Calculated properties

compound, case, theory, remark, ground-state partial charge on Ru from Bader analysis [e], "net Bader charge of the core-ionized ruthenium atom, core-hole charge included [e]"
adsorbate-free Ru (0001) facet, "surface Ru atom (bonded to 9 Ru, and to In of the adsorbate; level with the adsorbate-free surface's top heavy atom; one of 3 alike) beside the adsorbed product of the step InMe3 → InMe2* + Me*, at a coverage of 0.99/nm²", r2SCAN on r2SCAN+rVV10 geometries, the product may have lower forms, -0.11, -0.38